First-principles data

According to bond-order (force field), ZnCd₃Te₄ in Cm (biaxially strained by -3% in the (001) plane) has a volume of 31.2 A^3/atom.

According to rigid-ion Morse (force field), TiZrBa₂O₆ in P4/mmm (biaxially strained by +3% in the (001) plane) has a volume of 14.4 A^3/atom.